With r2SCAN+rVV10, we obtain for a top Zr atom (originally bonded to 6 F) carrying 4 CH3 (the surface has 4 F fewer) on (-111)-oriented β-ZrF4 surface (1.80 nm² cell) a net Bader charge on the Zr atom of 2.26 e, a total ligand charge by Bader partitioning of -2.21 e, an outward displacement Δz of the zirconium atom of 2.12 Å, a minimum bond length of the Zr atom to the surface of 2.56 Å and a no. of Zr-surface bonds left of 1.